Formula, Space group, System, measured, Theory, Remark, Result
ordered Hf₀.₅Zr₀.₂₅Ti₀.₂₅O₂, Pmm2, P = 5 GPa, -, HSE06 hybrid DFT, -, calculated smallest direct gap 3.848 eV
ordered Si₀.₅Ge₀.₅, P6₃/mmc, -, -, PET-OMAD-S (machine-learned potential), -, volume 21.2 Å³/atom
Cd₂HfO₆Sn, P4/m, -, -, DFT (PBE), -, hole mass (harmonic mean over directions) 1.706 m_e
CrF₃, R3̄c, +3.6% equibiaxial strain in (0001), "unstrained CrF3 (R-3c): ordered moment = 3 μB (for Cr, 4.2 K)", DFT (PBEsol), -, "largest spin moment on one atom 2.375 μB; energy relative to the unstrained cell 4.532 meV/atom; mean in-plane stress, positive in tension 1.724 GPa"
As₄B₂Ba₃, P2₁2₁2₁, +1% equibiaxial strain in (010), -, DFT (PBEsol), doubtful, mean electron effective mass 0.75 m_e
Ag₂CoCu₂, R3m, -, -, MACE-MPA-0 (machine-learned potential), without LO-TO splitting, highest zone-center phonon frequency 211 cm-1
ordered AlAs₀.₈₇₅Sb₀.₁₂₅, Pm, -, -, DFT (PBEsol), doubtful, mean electronic relative permittivity 9.935; long-wavelength refractive index (mean over directions) 3.152
In₂LiMg₂Sc₃, P4̄m2, -, -, optB88-vdW, -, density of states at the Fermi level 0.816 states/eV per atom
tetragonal GeO₂, -, "(001)-plane biaxial strain: +1%, cell clamped out of plane", "unstrained GeO2 (rutile, P42/mnm): band gap = 4.68 eV", DFT (PBEsol), -, calculated smallest direct gap 1.365 eV
CaPbF4, R-3m, -1% biaxial strain in the (0001) plane, -, PET-MAD-S 1.6 (machine-learned potential), -, "energy relative to the unstrained cell 1.098 meV/atom; mean in-plane stress, positive in tension -1.145 GPa"
H₇Na₅O₁₈Se₄, P1̄, -, -, HSE06@PBE, -, calculated band gap 5.63 eV
CN₂Nb₄Si, C2/m, -, -, SevenNet-0 (machine-learned potential), without LO-TO splitting, highest zone-center phonon frequency 576 cm-1
Al₅InN₆, Cm, under uniaxial strain of -1% in the [100] direction, -, PBEsol+D3(BJ), -, calculated smallest direct gap 2.673 eV
CdHgTe₃Zn, Cm, "Cm ordering, 57% unlike pairs", -, DFT (PBE), -, formation energy -0.37 eV/atom
ordered Mg₀.₂₅Zn₀.₇₅O, P3m1, -0.5% equibiaxial strain in (0001), -, rigid-ion Morse (force field), -, "energy relative to the unstrained cell 0.327 meV/atom; mean in-plane stress, positive in tension -0.896 GPa"
ordered Mg₀.₅Cd₀.₂₅Zn₀.₂₅O, P4/mmm, -, -, DFT (PBEsol), -, formation energy -1.89 eV/atom
CSiTi₂, R3̄m, -, -, DFT (PBEsol), -, formation energy -0.79 eV/atom
BaGaGeH, P3m1, +1.5% equibiaxial strain in (112̄0), -, DFT (PBE), without LO-TO splitting, highest zone-center phonon frequency 1086 cm-1
NaSb, P2₁/c, -0.8% equibiaxial strain in (100), -, r2SCAN meta-GGA, -, "hole mass (harmonic mean over directions) 0.684 m_e; energy relative to the unstrained cell 0.607 meV/atom; mean in-plane stress, positive in tension -0.408 GPa"
tetragonal BaO₃Pb, -, -, -, DFT (PBE), -, energy relative to the Imma structure 4.09 meV/atom
BaO₆SnTi₂, P4/mmm, -, -, r2SCAN meta-GGA, doubtful, hole mass (harmonic mean over directions) 1.478 m_e
AsNa₃, Fm3̄m, under uniaxial strain of -1.5% in the [110] direction, -, HSE06@PBE, -, calculated smallest direct gap 0.858 eV
β-quartz O₂Si, -, +1% equibiaxial strain in (0001), -, DFT (PBEsol), -, "energy relative to the unstrained cell 1.179 meV/atom; mean in-plane stress, positive in tension 1.410 GPa"
Bi₂GeSeTe₃, -, two-dimensional crystal, -, HSE06 hybrid DFT, doubtful, ionization energy 5.41 eV
ordered Ga₁.₅Al₀.₅O₃, Cm, -1.6% equibiaxial strain in (001), -, DFT (PBEsol), -, "hole mass (harmonic mean over directions) 2.857 m_e; energy relative to the unstrained cell 5.953 meV/atom; mean in-plane stress, positive in tension -5.404 GPa"
ordered Na₁.₅Li₁.₅Sb, P3m1, -, -, WC, -, calculated band gap 0.85 eV
AgCuRh, P3m1, -, -, r2SCAN meta-GGA, doubtful: it includes the strain energy of another functional's geometry, formation energy 0.14 eV/atom
LaCrGe3, P63/mmc, "+3% biaxial strain in the (10-10) plane, other dimensions held", -, DFT (PBEsol), -, mean distance to the nearest neighbour 2.632 Å; shortest distance from Ge to its first shell of neighbours 2.503 Å; longest distance from Ge to its first shell of neighbours 2.685 Å
InAuPdBi, F-43m, -, -, PET-OMat-S (machine-learned potential), without LO-TO splitting, highest zone-center phonon frequency 98 cm-1
ZrSiO4, F-43m, -1% biaxial strain in the (110) plane, -, rigid-ion Morse (force field), -, "energy relative to the unstrained cell 1.638 meV/atom; mean in-plane stress, positive in tension -1.057 GPa"
KLaO₆Sn₂, P4/mmm, -, -, r²SCAN+rVV10, doubtful, hole mass (harmonic mean over directions) 2.067 m_e
O₄SiTi, P6̄m2, "ε = +1% along [112̄0], all other strain components zero", -, DFT-LDA, -, "energy relative to the unstrained cell 1.010 meV/atom; uniaxial stress, positive in tension 1.581 GPa"